When Y2Rh2Au (Cmmm) (compare: elements) is calculated with RPBE, the volume V from the Hammer–Hansen–Nørskov functional (RPBE) is 21.87 Å³ per atom and the RPBE formation energy is -0.760 eV per atom. When Hg4Ag (Im-3m) is calculated with r2SCAN, the atomic volume is 27 Å³ per atom. When MgAs2 (Pna21) is calculated with r2SCAN, the atomic volume is 27 Å³ per atom. We ran r2SCAN on the (0001) surface of ordered Zr0.25Ti0.75 (P6_3/mmc) and found that its E_vac − EF is 4.3 eV.